Simulation summary

## the gas-phase protolysis B(CH3)2(OH) + H2O → B(CH3)(OH)2 + CH4
ωB97X-D3(BJ) results
first reactant's reacting B–C bond length: 1.58 angstrom
Mayer's bond order for the reacting boron-carbon bond in the first-listed reactant: 1.18
B partial charge in the first reactant (Hirshfeld scheme): 0.23 e
length of the reacting H–O bond in the second reactant: 0.96 angstrom
H-O Mayer BO (reacting bond, reactant 2): 1.00

## reactant complex of the gas-phase ligand exchange BH(CH3)2 + BH3 → BH2CH3 + BH2CH3, singlet spin state
ωB97X-D3(BJ) results
B–C distance (bond formed in the reaction): 2.91 angstrom
B-C MBO (bond formed on reaction): 0.00

## Ru (P63/mmc), pair of boron and carbon interstitials, 96-atom host supercell
r2SCAN results
pair separation r(B–C) for the most stable structure identified: 4.28 angstrom